Calculated properties

According to DFT (r2SCAN), an O atom (neighbours Ga at 1.86 Å (which has 5 O), Ga at 1.88 Å (5 O), Zn at 1.89 Å (4 O); 2.9 Å from the defect) at an O vacancy holding one H (charge -1; as H on metal; the missing O was bonded to 1 In, 2 Ga and 1 Zn; nearest metals Zn at 1.8 Å, Ga at 2.2 Å, Ga at 2.4 Å, In at 2.5 Å and Ga at 2.9 Å) in a-InGaZnO$_4$ (remark: such values missed their lab check; a learned potential made the glass; it may ionize in a larger cell; metals trap two of the electrons, and in HSE06 such forms are almost never as stable as charge +1; includes a lasting rearrangement of the glass) has a ¹⁷O quadrupolar coupling constant C_Q of 3.95 MHz and a quadrupole asymmetry parameter η of 0.31.